First-principles data

barium–lanthanum neutral-atom pair in isolation, lowest electronic state found, spin-unrestricted by scalar-relativistic LDA (remark: unlike r2SCAN's) → net number of unpaired spins (1.5 Å apart) 3, net number of unpaired spins (1.6 Å apart) 3, net number of unpaired spins (2.2 Å apart) 1, net number of unpaired spins (2.4 Å apart) 1, net number of unpaired spins (2.6 Å apart) 1, net number of unpaired spins (2.8 Å apart) 3
an isolated pair of neutral Bi atoms, lowest electronic state found, spin-unrestricted by scalar-relativistic LDA (remark: unlike r2SCAN's) → net number of unpaired spins (0.7 Å apart) 4
titanium–yttrium neutral-atom pair in isolation, lowest electronic state found, spin-unrestricted by scalar-relativistic r2SCAN → net number of unpaired spins (0.6 Å apart) 1, net number of unpaired spins (0.7 Å apart) 1, net number of unpaired spins (0.8 Å apart) 1, net number of unpaired spins (0.9 Å apart) 1, net number of unpaired spins (1 Å apart) 3, net number of unpaired spins (1.1 Å apart) 3
chlorine–lutetium neutral-atom pair in isolation, lowest electronic state found, spin-unrestricted by scalar-relativistic LDA (remark: unlike r2SCAN's) → net number of unpaired spins (0.45 Å apart) 0.00, net number of unpaired spins (1 Å apart) 2
neon–thallium neutral-atom pair in isolation, lowest electronic state found, spin-unrestricted by scalar-relativistic LDA (remark: unlike r2SCAN's) → net number of unpaired spins (0.9 Å apart) 1, net number of unpaired spins (1.1 Å apart) 1
strontium–molybdenum neutral-atom pair in isolation, lowest electronic state found, spin-unrestricted by scalar-relativistic ωB97M-V (remark: unlike r2SCAN's) → net number of unpaired spins (0.3 Å apart) 2, net number of unpaired spins (1 Å apart) 0.00, net number of unpaired spins (1.4 Å apart) 2, net number of unpaired spins (1.5 Å apart) 2, net number of unpaired spins (1.6 Å apart) 2, net number of unpaired spins (1.8 Å apart) 2
isolated neutral N–N atom pair, lowest electronic state found, spin-unrestricted by scalar-relativistic LDA (remark: unlike r2SCAN's) → net number of unpaired spins (0.05 Å apart) 0.00, net number of unpaired spins (0.25 Å apart) 0.00, net number of unpaired spins (0.3 Å apart) 0.00
barium–rhenium neutral-atom pair in isolation, lowest electronic state found, spin-unrestricted by scalar-relativistic LDA (remark: unlike r2SCAN's) → net number of unpaired spins (0.7 Å apart) 1
scandium–tellurium neutral-atom pair in isolation, lowest electronic state found, spin-unrestricted by scalar-relativistic PBE0 (remark: unlike r2SCAN's) → net number of unpaired spins (1.5 Å apart) 1
scandium–silver neutral-atom pair in isolation, lowest electronic state found, spin-unrestricted by scalar-relativistic CCSD(T) (remark: unlike r2SCAN's) → net number of unpaired spins (2.2 Å apart) 0.00
manganese–gold neutral-atom pair in isolation, lowest electronic state found, spin-unrestricted by scalar-relativistic r2SCAN → net number of unpaired spins (1.4 Å apart) 4, net number of unpaired spins (1.5 Å apart) 4, net number of unpaired spins (1.6 Å apart) 6, net number of unpaired spins (1.8 Å apart) 6, net number of unpaired spins (2 Å apart) 6, net number of unpaired spins (2.2 Å apart) 6
sodium–rhodium neutral-atom pair in isolation, lowest electronic state found, spin-unrestricted by scalar-relativistic r2SCAN (remark: spin-contaminated, so the true ground state's may differ) → net number of unpaired spins (0.6 Å apart) 0.00, net number of unpaired spins (0.7 Å apart) 0.00, net number of unpaired spins (1.6 Å apart) 0.00
an isolated pair of neutral Be and Cl atoms, lowest electronic state found, spin-unrestricted by scalar-relativistic r2SCAN → net number of unpaired spins (0.7 Å apart) 1, net number of unpaired spins (0.8 Å apart) 1, net number of unpaired spins (0.9 Å apart) 1, net number of unpaired spins (1 Å apart) 1, net number of unpaired spins (1.1 Å apart) 1, net number of unpaired spins (1.2 Å apart) 1
rubidium–indium neutral-atom pair in isolation, lowest electronic state found, spin-unrestricted by scalar-relativistic r2SCAN → net number of unpaired spins (1.3 Å apart) 2, net number of unpaired spins (1.4 Å apart) 2, net number of unpaired spins (1.5 Å apart) 2, net number of unpaired spins (1.6 Å apart) 2, net number of unpaired spins (1.8 Å apart) 2, net number of unpaired spins (2 Å apart) 2
krypton–technetium neutral-atom pair in isolation, lowest electronic state found, spin-unrestricted by scalar-relativistic r2SCAN → net number of unpaired spins (1.3 Å apart) 3, net number of unpaired spins (1.4 Å apart) 3, net number of unpaired spins (1.5 Å apart) 3, net number of unpaired spins (1.6 Å apart) 3, net number of unpaired spins (1.8 Å apart) 3, net number of unpaired spins (2 Å apart) 3
oxygen–copper neutral-atom pair in isolation, lowest electronic state found, spin-unrestricted by scalar-relativistic r2SCAN → net number of unpaired spins (0.125 Å apart) 1, net number of unpaired spins (0.15 Å apart) 1, net number of unpaired spins (0.2 Å apart) 1, net number of unpaired spins (0.25 Å apart) 1, net number of unpaired spins (0.3 Å apart) 1, net number of unpaired spins (0.35 Å apart) 1